{"compound": "Ni5Sb4O15(0001) surface", "space_group": "P-3", "method": "r2SCAN", "remark": "on (0001), O next to Ni, H to O", "adsorption energy ΔE_ads of H2O dissociated into neighboring fragments, calculated with r2SCAN [eV]": -0.12}
{"compound": "BaScON", "space_group": "P4/nmm", "method": "r2SCAN+rVV10", "enthalpy of formation [eV per atom]": -2.46}
{"compound": "Ca15LaHf15AsO48", "space_group": "P1", "method": "derived from HSE06, and from the study of self-trapping (r2SCAN, with the carrier's self-interaction removed), with any spin-orbit correction", "computed band gap (including any spin-orbit correction) minus the self-trapped hole level depth [eV]": 1.92}
{"compound": "La5LuSi12N22", "space_group": "P4nc", "method": "HSE06", "magnetic moment [μB per atom]": 0.00}